Calculated properties

Within r²SCAN+rVV10, tetragonal CaYTe2 [#123] is found to have a magnetic moment of 0.0 μB/atom.
Within r2SCAN, CaLa5Sn2 [I4/mmm] is found to have a magnetic moment of 0.0 μB/atom.
orthorhombic V2BC [#63] was studied in r2SCAN, where its magnetic moment equals 0.0 μB/atom.
Within r²SCAN+rVV10, monoclinic Zn5Sb2Br4 [#5] is found to have a magnetic moment of 0.0 μB/atom.
Within r²SCAN+D4, hexagonal ZrCl2 [#194] is found to have a magnetic moment of 0.0 μB/atom.
Within r2SCAN, hexagonal BaGaGe [#187] is found to have a magnetic moment of 0.0 μB/atom.
Within r²SCAN+D4, LaSbTe [P4/nmm] is found to have a magnetic moment of 0.0 μB/atom.
Within r2SCAN, tetragonal Ca5Sn3 [#140] is found to have a magnetic moment of 0.0 μB/atom.
Within r2SCAN, A15 Mo3Os [#223] is found to have a magnetic moment of 0.0 μB/atom.
tetragonal SrCdAsF [#129] was studied in r²SCAN+rVV10, where its magnetic moment equals 0.0 μB/atom.
Within PBE, ZrMnSi [Pnma] is found to have a magnetic moment of 0.0 μB/atom.
orthorhombic K2NaInP2 [#72] was studied in r²SCAN+rVV10, where its magnetic moment equals 0.0 μB/atom.